Simulation summary

Eu2MnSi2O7 (P-421m) by HSE → clamped-ion dielectric permittivity ε(∞) 3.03, index of refraction 1.74, n_max − n_min 0.005, reflectance R (hν < Eg) 0.073, electronic contribution to the polarizability 16.4 Å³ per formula unit
MgCoCr4O8 (F-43m) by r2SCAN+U and HSE06 → clamped-ion dielectric permittivity ε(∞) 4.32, ε_ion 4.77, index of refraction 2.08, n_max − n_min 0.000, reflectance R (hν < Eg) 0.123, electronic contribution to the polarizability 18.2 Å³ per formula unit